Computed values

According to TASK on r²SCAN geometries, ZnO in the P63mc structure containing 5.9×10²⁰ hydrogen impurities per cubic centimeter on 1.39% of the oxygen lattice positions (periodic array of neutral dopants, at the undoped r2SCAN lattice, no spin-orbit coupling) (remark: not checked against measurements) has a ΔE_VBM (doped minus undoped, host cores aligned) of -0.024 eV, an unfolded spectral weight of the valence band maximum of 95 %, a H contribution to the valence band maximum of 0.0 %, a CBM energy of the doped crystal relative to the pristine CBM, after alignment at the host cores of 0.058 eV, a spectral weight P_Km(k) of the conduction band edge state of 98 % and an atom-projected weight of H at the conduction band edge E_C of 1.1 %. At the HSE06 hybrid DFT level, Ge on Zr's site next to Si on Zr's site in monoclinic ZrO2 (P21/c) (charge -1, spin 1/2, about C1 symmetry, nucleus: Si with 4 O at 1.65 to 1.71 Å, part of the defect, 3.95 Å from the atom with the most spin) (remark: this charge is never the stable one) shows a ∫(ρ↑ − ρ↓) dV over the atom's Voronoi cell of 0.001 electrons and a local p-channel spin population (PAW-sphere projection) of 0.001 electrons. At the HSE06-D3(BJ)//r²SCAN+rVV10 level, the reaction SiH4(g) + H* → SiH3* + H2(g) (exchange with a surface group; the molecule's H atom bonds to the surface group's H atom, and the rest of the molecule stays on the surface) at a surface N atom on H-covered InN(000-1) (H on three top atoms in four, 1.30 nm² cell) (remark: not checked against measurements) shows an activation energy from the adsorbed state of 0.88 eV, an apparent activation energy (TS relative to the separated reactants) of 0.03 eV, a reverse activation energy from the adsorbed products of 0.59 eV and an overall activation energy, largest rise from any state to a later one, with desorption included of 0.88 eV. At the r²SCAN+rVV10 level, a surface O atom (bonded to 2 Al, and to In of the adsorbate; 2.2 Å below the adsorbate-free surface's top heavy atom) beside the adsorbed product of the step O-H* + InMe3 → O-InMe2* + CH4 on amorphous Al2O3 surface at a coverage of 7.2 OH per nm² (coverage 0.90 per nm²) (remark: one small patch, and a learned potential made the glass; the surface is metastable, as it has a lower form; the product may have lower forms) shows a minimum O–Al bond length of 1.78 angstrom, a largest bonded O–Al distance of 1.84 angstrom and a surface–adsorbate O–In bond length of 2.23 angstrom. At the r2SCAN meta-GGA level, an O atom (bonded to 1 In, 1 Ga and 1 Zn; 3.84 Å from the defect) at interstitial H (charge -1; as H on metal; nearest metals Zn at 1.6 Å, Zn at 1.8 Å, Zn at 2.7 Å, Zn at 3.0 Å and Ga at 3.1 Å) in amorphous 1:1:4 indium-gallium-zinc oxide (remark: not checked against measurements; a learned potential made the glass; usually not the lowest form at this charge; without the cell's charged background, about 0.2 eV higher per unit of positive charge; with the core hole its sign may differ) shows an initial-state oxygen 1s core-electron binding energy minus its mean value in the film without defects of -0.50 eV and a ΔE_B(O 1s, initial state) with respect to the same site in the defect-free cell of 0.10 eV. According to ωB97M-V/SMD//B3LYP-D4, Si–C bond scission in Si(OH)3-CH3, a molecular model of low-k organosilicate glass, via acidic hydrolysis with H3O⁺ in water (1 further explicit water, etchant at 1 mol/L, dissociative path) (remark: this method missed its lab check; with so few waters the barrier may be far off) has a gas-phase electronic component of the free-energy barrier at 25 °C of 33.5 kJ/mol, a solvation part of ΔG_act (continuum model, T = 25 °C) of 81.3 kJ/mol, a zero-point energy contribution to the Gibbs free energy of activation at 25 °C of 1.3 kJ/mol, a thermal enthalpy contribution to ΔG‡ at 25 °C of -0.2 kJ/mol and an entropy term (-TΔS) of the free energy barrier at 25 °C of 43.5 kJ/mol. According to DFT-LDA, polar o-phase HfO2 (Pca2_1) doped with La on 6.25% of cation sites, with 1.56% of the O sites vacant for charge compensation and a further 3.12% vacant uncompensated (stress-free, one quasi-random Hf30La2O61 cell, uniform polarization reversal through the tetragonal structure) (remark: not checked against measurements; an electronic state is unsure; the tetragonal structure is distorted) has a barrier height for polarization switching of 85.5 meV per formula unit and an end-point energy difference of the switching path (final minus initial) at fixed dopant arrangement of 59.9 meV per formula unit. According to r²SCAN+rVV10, a free-standing (211) film of 5 cation layers cut from antipolar orthorhombic (Pbca) Hf0.5Zr0.5O2 (indexed on a 10.0 × 5.2 × 5.1 Å cell, Hf and Zr in alternate planes, with 3 HF taken up on each face per 90 Å² cell) (remark: the same calculation in HSE06 missed its lab check; sensitive to the arrangement of H; the k-mesh can miss a band edge) has an ionization energy from the bulk VBM at the surface with the higher vacuum level of 7.93 eV and a bulk-based ionization potential (IP) of the surface with lower E_vac of 7.24 eV. At the LAK on r²SCAN geometries level, a Ga atom (bonded to 4 O; 3.98 Å from the defect) at an O vacancy with one H 3.7 Å away (charge -1; as H on metal; the missing O was bonded to 1 In, 1 Ga and 2 Zn; the metals nearest to the vacant site are Zn at 1.6 Å, In at 2.0 Å, In at 2.2 Å, Zn at 2.3 Å and Ga at 3.0 Å) in amorphous 4:2:3 indium-gallium-zinc oxide (remark: such values missed their lab check; a learned potential made the glass; it may ionize in a larger cell; metals trap two of the electrons, and in HSE06 such forms are almost never as stable as charge +1) shows a C_Q(⁷¹Ga) of -14.1 MHz. According to HISS, C on O's site near the interface of amorphous HfO2 on amorphous InGaZn4O7 (3.7 Å into the amorphous InGaZn4O7 from interface 1) (remark: one site in one model; the glass itself may hold the carrier; a nearby site is lower; a lower state of another sort isn't counted; includes a wider rearrangement of the stack; an unsure charge correction; the same calculation in HSE06 missed its lab check) has an E_t − E_v (+6/+4), a-InGaZn4O7 of 0.43 eV. According to DFT-LDA, wurtzite AlN with 8.33% Mg and 8.33% Zr on the cation sublattice ((0001) film at -1% biaxial strain, one quasi-random Al40Mg4Zr4N48 cell, uniform polarization reversal through the layered hexagonal structure) (remark: not checked against measurements) has a barrier height for polarization switching of 365.4 meV per formula unit, an end-point energy difference of the switching path (final minus initial) at fixed dopant arrangement of 4.6 meV per formula unit and a half of the polarisation reversal 2P_s along the c-axis of 130.0 μC/cm². At the HSE06 hybrid DFT level, chlorine incorporated on the selenium sublattice (ClSe) in orthorhombic antimony triselenide (Pnma) (on the 4c site with 3 Sb neighbours at a mean 2.76 Å) (remark: a lower state may be missing; this method missed its lab check) shows a charge-state transition level (+1/−1) referenced to the VBM of 1.26 eV and a charge-state transition level (+1/−1) under the CBM of 0.18 eV.